According to transition-state theory on r2SCAN+rVV10 (no better than guessing on published processes), the initial uptake of tricarbonyl(trimethylenemethane)ruthenium after the inhibitor trichloro(propyl)silane (100 Pa; a full layer wherever it stays) on adsorbate-free TiN(100) versus a-Si3N4 with coverages of 4.3 NH2 nm⁻² and 4.3 NH nm⁻² (p_precursor = 10 Pa) (remark: this method missed its lab check on sticking probabilities; first steps on ideal surfaces, not a film's selectivity; one patch of a glass that a learned potential made; the limits are for a further step that takes 1 s or no time; the slab has a lower form; this approach missed its lab check on selectivity; uptake on Si3N4 is rough; uptake on TiN(100) is rough) has a lower limit of log10 of the uptake rate on TiN(100) over that on Si3N4 (250 °C) of 11.6, a lower limit of log10 of the uptake rate on TiN(100) over that on Si3N4 (350 °C) of 7.6, a upper limit of log10 of the uptake rate on TiN(100) over that on Si3N4 (250 °C) of 12.7 and a upper limit of log10 of the uptake rate on TiN(100) over that on Si3N4 (350 °C) of 10.3.
According to r2SCAN with semicore states, an O atom (bonded to 4 In at 2.09 to 2.27 Å) in In-Ga-O in the amorphous phase (In:Ga at. ratio 1:1) (defect-free quenched configuration #4) (remark: such values missed their lab check; a learned potential made the glass) has a quadrupole coupling C_Q of ¹⁷O of -2.19 MHz.
At the ωB97M-V//ωB97X-D3(BJ) level, the gas-phase protolysis Ir(C2H4)2Cp + HI → Ir(C2H4)2I + CpH (remark: this method missed its lab check on transition metals' reaction enthalpies) shows a reaction enthalpy at 298 K of 102.3 kJ/mol, a Gibbs energy of reaction at 100 °C and 1 bar of 87.4 kJ/mol, a Gibbs energy of reaction at 200 °C and 1 bar of 83.7 kJ/mol, a Gibbs energy of reaction at 300 °C and 1 bar of 80.3 kJ/mol and a Gibbs energy of reaction at 400 °C and 1 bar of 77.0 kJ/mol.
At the ωB97M-V//ωB97X-D3(BJ) level, the gas-phase dissociative electron attachment e⁻ + Ni(C2Me2)(CO)2 → Ni(C2Me2)(CO)⁻ + CO (C2Me2: 2-butyne) (remark: not checked against measurements; the double hybrid and the other functionals disagree) shows a thermochemical threshold energy at 0 K of 1.09 eV.
According to r2SCAN-D4//PBE0-D3(BJ), the gas-phase reaction NHBr2 → NBr2 + H (remark: not checked against measurements) has a bond dissociation enthalpy at 298 K of 318.5 kJ/mol.
At the rev-vdW-DF2 level, P_Mo defect at a depth of 4.6 Å in Mo/Si-terminated tetragonal MoSi2(110) (phosphorus relaxes away from the ideal site) shows a height of P above the clean surface's top atoms of -3.86 Å, a displacement of P from the lattice site of 0.81 Å, a distance from P to the nearest Si of 2.26 Å, a distance from P to the nearest Mo of 2.72 Å, a Bader charge of P of -0.95 e and a largest displacement of a host atom of 0.43 Å.
At the vdW-DF2 level, EtI adsorbed on Mo(110), with half a layer of O in threefold hollows (2×1) (associative (non-dissociative) adsorption at 0.89 nm⁻²) (remark: not checked against measurements) shows an adsorption energy (negative if bound) of -0.64 eV.
At the optB86b-vdW on r2SCAN geometries level, Ni diffusing by the vacancy mechanism in tantalum carbide (Fm-3m, no. 225) (replacing tantalum, paired with a vacancy on the Ta sublattice, rich limits from elemental solids or vacancy formation energy falling to zero, secondary compounds ignored) (remark: the same calculation in r2SCAN missed its lab check; a lower path may be missing; diffusion in real samples may be far faster) shows an activation energy of diffusion with equilibrium vacancies (Ta-rich) of 7.03 eV and an activation energy of diffusion with equilibrium vacancies (C-rich) of 6.43 eV.
At the DFT (r2SCAN) level, O_i near the interfaces of the HfO2/SiO2/Si(001) stack (0.6 Å into Si, measured from interface 1, the upper (001) Si face in contact with SiO2, 2 Si bonds (q = 0), 2 Si bonds (q = -2)) (remark: one site in one model; not converged with the cell's size; the same calculation in HSE06 missed its lab check) shows an effective correlation energy U (charge -1) of -3.40 eV.
According to transition-state theory on rev-vdW-DF2//r2SCAN+rVV10, the reaction O-H* + MoOF4 → O-MoOF3* + HF at a full inhibitor layer of acetic acid (bound by AcOH + OH* → C2H3O2* + H2O; 3.4 per nm²) on amorphous SiO2 with 4.1 OH per nm² (1.45 nm² cell, gas at 10 Pa) (remark: not checked against measurements; one patch of a glass that a learned potential made; the slab has a lower form; with estimated vibrations) has a log10 of the net rate per site in s⁻¹, ignoring competing reactions (250 °C) of -9.8, a log10 of the net rate per site in s⁻¹, ignoring competing reactions (400 °C) of -7.8 and a log10 of the net rate per site in s⁻¹, ignoring competing reactions (550 °C) of -6.5.
According to r2SCAN-D4//ωB97X-D3(BJ), gaseous GeMe3Br (name: bromotrimethylgermane) (remark: not checked against measurements; the ion is at best metastable; a dipole-bound anion wouldn't show in this basis) has an adiabatic electron affinity (the anion is in loosely held pieces) of -0.09 eV.
According to B2GP-PLYP-D3(BJ)//ωB97X-D3(BJ), the gas-phase dissociative electron attachment e⁻ + InH2(NMe2) → InH(NMe2)⁻ + H (remark: not checked against measurements) has a thermochemical threshold energy at 0 K of 1.34 eV.
At the optB86b-vdW level, a 5-layer-thick MoSe2 nanosheet stacked in the order AbA, CaC, AbA, CaC, AbA (stacking order: bottom → top, anions: uppercase) (remark: not checked against measurements) shows a computed band gap of 0.94 eV.
At the rev-vdW-DF2 level, the reaction Ti(N(CH3)2)(NH3)(Cp)* → Ti(NH3)(Cp)* + N(CH3)2* on N/Ti-terminated TiN(100) (remark: this method puts whole depositions too far uphill) shows a reaction energy (each species adsorbed separately) of 0.93 eV.
According to DFT (r2SCAN), an O atom (bonded to 1 Ga and 2 Zn; 3.33 Å from the defect) at an O vacancy holding one H (charge +1; as H on metal; the missing O was bonded to 1 In, 1 Ga and 2 Zn; nearest metals Ga at 1.9 Å, In at 2.2 Å, Zn at 2.3 Å, Zn at 2.5 Å and Zn at 3.6 Å) in a-InGaZnO4 obtained at a quenching rate of 270 K ps⁻¹ (remark: such values missed their lab check; a learned potential made the glass; includes a lasting rearrangement of the glass) has a quadrupole coupling C_Q of ¹⁷O of 5.10 MHz and a field-gradient asymmetry η of 0.56.
According to r2SCAN+rVV10, an antiparallel bilayer of PtSe2 in AbC AcB stacking (sites lettered from the bottom, anions in capitals, doped by two symmetric gates, carriers at 300 K, atoms held fixed, steps are vacuum above minus below, each extrapolated to the plane midway between the outermost atoms) (remark: this method missed its lab check) has an electrostatic potential step with 3×10¹³ electrons per cm² of 62.4 mV.